Calculated properties

Calculations on Pt on Ge's site in rutile GeO2 (P42/mnm) (charge +1, spin 1/2, about D2h symmetry, nucleus: Ge with 6 O at 1.85 to 1.92 Å, 2.94 Å from the atom with the most spin, mean of 2 alike) with r²SCAN on HSE06 geometries (remark: the sign means little, as η is near 1) yield an e²qQ/h of ⁷³Ge of 19.4 MHz.